## otherwise chlorine-covered, 2×1-reconstructed (001) surface of silicon, reaction GeH3Cl(g) → GeH3* + Cl* (dissociative adsorption) at the two atoms of one dimer (bare Si and bare Si), computational cell spanning 2.36 nm^2
RPBE//r²SCAN+rVV10 results
remark: not checked against measurements
adsorption energy before reaction (negative if bound): -0.17 eV
reaction energy (from the separated reactants to the product): -1.83 eV

## hydroxylated α-cristobalite SiO2(101) with 4.9 single silanols per nm², reaction O-HfCl3* + H2S → O-HfCl2(SH)* + HCl (co-reactant's ligand exchange; following O-H* + HfCl4 → O-HfCl3* + HCl; the grafted Hf is bonded to one O and one OH of the surface), 1.63 nm² simulation cell
r²SCAN+rVV10 results
remark: not checked against measurements
adsorption energy before reaction (negative if bound): -0.55 eV
reaction energy (from the separated reactants to the separated products): 0.67 eV
reaction energy (from the separated reactants to the separated products, at the best site found): 0.61 eV
reaction energy (from the separated reactants to the adsorbed products, before desorption): 0.39 eV
desorption energy of the gaseous product: 0.29 eV